compound	symmetry	method	remark	result
VNi	P4/mmm	HSE06	-	density of states N(E) averaged over approximately EF ± 0.2 eV 0.605 states/eV per atom; average band velocity magnitude at EF 5.053 10⁵ m/s; polycrystalline shear modulus in the Voigt-Reuss-Hill approximation 95.79 GPa; Hill-averaged Young's modulus 252.1 GPa; elastic modulus C11 451.6 GPa; elastic modulus C12 75.53 GPa
NaLiMgS2	P3m1	r²SCAN	-	length of lattice vector a 4.050 Å; length of lattice vector c 6.804 Å; calculated density 2.034 g/cm³; average nearest-neighbor distance 2.501 Å
orthorhombic Au2Sn	Cmc21	r2SCAN+SOC	-	formation energy from the elements -0.03 eV atom⁻¹
LuH2S2Cl	P21/m	r²SCAN	-	lowest ω_opt(Γ) (< 0 if imaginary) 66.74 cm^-1
tetragonal NaAcPH	P4/nmm	r²SCAN	-	formation energy from the elements -0.95 eV atom⁻¹
trigonal GaAl5N6	P31m	r2SCAN-L	-	hole effective mass mh* harmonically averaged over directions 0.755 m_e
cubic Li4MgZn3As4	P-43m	SCAN	-	volume 17.6 Å³ per atom
hexagonal Ti4AuC2S	P-6m2	HSE06	doubtful: it includes the strain energy of another functional's geometry	formation energy from the elements -1.08 eV atom⁻¹